First-principles data

ZrN (space group No. 225) (shear plane (001), shear direction [100], remaining stresses zero) was studied in DFT-r2SCAN, where its lowest Christoffel eigenvalue ρv² over all propagation directions at 28% shear strain equals 21.8 GPa.